vdW-DF2 run on tetrakis(dimethylamino)titanium on the bare (100) face of Cu, 0.99 intact molecules per nm² finished: shortest bond from adsorbate N to surface Cu = 2.29 Å